Calculated properties

Q: What does LDA give for FePt3B2 (Fmm2)?
A: The DOS within ~0.2 eV of E_F is 0.756 states/eV per atom, the spin polarisation in the vicinity of the Fermi level is -47.16 % and the largest local spin magnetic moment μ_spin is 2.419 μB.

Task: estimate the PBE result for TaMoIr3Co3 (Amm2).
Answer: DOS within ~0.2 eV of E_F 0.715 states/eV per atom